We ran LDA on ordered HgS0.6Se0.4 [Cm] and found that its calculated E_g is 0.00 eV.